crystal, space group, case, expt., theory, remark, electron work function [eV]
rhombohedral CrTiC₂, "R-3m, no. 166", "(11-20) facet, t_film = 8.8 Å", -, RPBE, doubtful, 4.06
rhombohedral Bi, -, "(0001) facet, t_film = 7.8 Å", "Bi (R-3m): work function = 4.22 eV (relatively uncertain, photoemission)", GGA-PBEsol, -, 4.21
tetragonal Al₂NiCo, "P4/mmm, no. 123", "(1 1 0) facet, t_film = 8.2 Å", -, GGA-PBE, -, 4.80
monoclinic MoP₂, "C2/m, no. 12", "(1 0 0) facet, t_film = 7.4 Å", -, r²SCAN, -, 4.72
tetragonal Ti₂ZrN₂O, "I4mm, no. 107", "(1 1 0) facet, t_film = 4.4 Å", -, GGA-PBE, -, 2.39
O3-CoLiO₂, -, "(11-20) facet, t_film = 8.4 Å", CoLiO2 (R-3m): work function = 4.36 eV (p-type), GGA-PBEsol, -, 4.37
FeTi2S4, C2/m, "(001) surface, 15.0 Å film", -, r²SCAN, doubtful, 5.04
NaMoO2, R-3m, "(11-20) surface, 8.5 Å film", -, GGA-PBEsol, -, 2.44
VSSe, -, sheet, -, GGA-PBE, doubtful, 5.45
CaGa2, -, "(10-10) film, about 8 Å thick", -, LDA, -, 4.68
4H-Ag, P63/mmc, "(0001) surface, 11.7 Å film", Ag (Fm-3m): work function = 4.6 eV, LDA, -, 4.88
GaSe, -, "substitutional Ge impurity at the Ga site (GeGa) in a sheet, 1 of 18 replaced", -, GGA-PBE, -, 4.27
cubic InTe, "Fm-3m, no. 225", "(1 1 0) facet, t_film = 20.0 Å", -, RPBE, -, 4.21
MnCo3, Pmmm, "(110) surface, 8.1 Å film", -, r²SCAN, -, 4.63
tetragonal Pd₂CaAs₂, "I4/mmm, no. 139", "(1 0 0) facet, t_film = 8.6 Å", -, LDA, -, 4.41
orthorhombic Al₂NiPt, "Pmmm, no. 47", "(1 1 0) facet, t_film = 10.6 Å", -, GGA-PBEsol, -, 4.88
Ni2AlSb, Pmm2, "(110) surface, 7.2 Å film", -, GGA-PBE, -, 4.40
rhombohedral BiInPCl, "R3m, no. 160", "sheet, 1 ML", -, LDA, doubtful, 5.47
full-Heusler AlFe₂Nb, "Fm-3m, no. 225", "(1 1 0) facet, t_film = 8.4 Å", -, r²SCAN, doubtful, 4.44
tetragonal AlLiSi, "P4/nmm, no. 129", "(0 0 1) facet, t_film = 6.6 Å", -, rev-vdW-DF2, -, 3.47
MnP-type NiSi, Pnma, "(001) surface, 8.3 Å film", NiSi (Pnma): work function = 4.84 eV, GGA-PBEsol, -, 4.53
zinc-blende BAs, -, "(1 1 0) facet, t_film = 5.1 Å", -, HSE03, -, 5.82
tetragonal IrNa₄O₄, "I4/m, no. 87", "(0 0 1) facet, t_film = 7.0 Å", -, GGA-PBEsol, -, 3.32
L12 LaPd3, Pm-3m, "(111) surface, 9.6 Å film", -, GGA-PBEsol, -, 3.63
monoclinic Hf₂CN, "C2/m, no. 12", "(0 1 0) facet, t_film = 8.1 Å", -, rev-vdW-DF2, -, 3.50
orthorhombic PdPtGeSi, "Pmn2₁, no. 31", "(1 0 0) facet, t_film = 7.2 Å", -, LDA, -, 4.93
CsCl-type AgLi, -, "(1 1 0) facet, t_film = 6.7 Å", -, r²SCAN, -, 3.54
WGeSi, -, "(110) film, about 12 Å thick, with Pt for the outermost Ge", -, GGA-PBEsol, -, 5.07
tetragonal Fe₂BaP₂, "I4/mmm, no. 139", "(1 0 1) facet, t_film = 14.5 Å", -, GGA-PBEsol, doubtful, 4.23
Au2InSnSb2, R3m, "(11-20) surface, 7.3 Å film", -, GGA-PBE, -, 4.27
HfTiN, Cmmm, "(010) surface, 3.7 Å film", -, rev-vdW-DF2, -, 3.85
WSe₂, -, sheet, -, r²SCAN, doubtful, 5.10